Computed values

formula, symmetry, system, theory, remark, result
marcasite-type nickel diantimonide, -, (010) plane strained biaxially by +0.8%, GGA-PBEsol, -, lowest Γ-point phonon frequency excluding acoustic modes (imaginary reported as negative) 84.81 1/cm
CuPt-ordered InGaSb2, R3m, "+1.5% biaxial strain in the (0001) plane, other dimensions held", GGA-PBEsol, without LO-TO splitting, maximum zone-center phonon frequency (no LO-TO splitting) 198 1/cm
ReSTe, "P-3m1, #164", -, PBE+D3(BJ), -, lowest Γ-point phonon frequency excluding acoustic modes (imaginary reported as negative) 15.59 1/cm
Pb6CdSe7, R-3m, -, BLYP, -, calculated band gap E_g 0.54 eV
NbZrN2, "P3m1, #156", -, GGA-PBEsol, -, lattice parameter a 3.307 angstrom; unit-cell edge length c 5.869 angstrom; calculated density 6.337 g/cm3; nearest-neighbor distance averaged over all atoms 2.034 angstrom; shortest center-to-vertex distance in the N coordination polyhedron 1.987 angstrom; maximum distance from N to its first-shell neighbors 2.128 angstrom
hcp Hf, P63/mmc, -, vdW-DF2, without LO-TO splitting, maximum zone-center phonon frequency (no LO-TO splitting) 97 1/cm
AuBr, P42/ncm, -2.25% uniaxial strain along [100], PBE+D3(BJ), -, calculated band gap E_g 1.45 eV
ReSSe, -, 2D sheet, GGA-PBE, -, E_form -0.17 eV per atom